First-principles data

B2GP-PLYP-D3(BJ)//ωB97X-D3(BJ) run on the gas-phase dissociative electron attachment e⁻ + EtPO3H2 → CH3CH2P(O)OH⁻ + OH, parent molecule: ethylphosphonic acid (remark: not checked against measurements) finished: 0 K thermochemical threshold energy = 3.28 eV